Task: estimate the r2SCAN result for Mo substituting for Al at the Σ5 (210)[001] symmetric tilt grain boundary in CsCl-type RuAl (2.51 solute atoms per nm²) (remark: the solute's site lies off the boundary plane).
Answer: shortest molybdenum-ruthenium distance 2.58 Å, shortest molybdenum-aluminum distance 2.88 Å, shortest molybdenum-molybdenum distance 2.98 Å and change in grain boundary normal expansion with respect to the clean boundary 0.04 Å